the gas-phase reaction between NiCl2 and SiHCl yielding the insertion product Ni(SiHCl2)Cl was studied in ωB97X-D3(BJ) (remark: an atom bridges the metal and another atom in the product), where its Hirshfeld charge on Ni in the product equals 0.04 e and its Hirshfeld charge on Si in the product equals 0.33 e.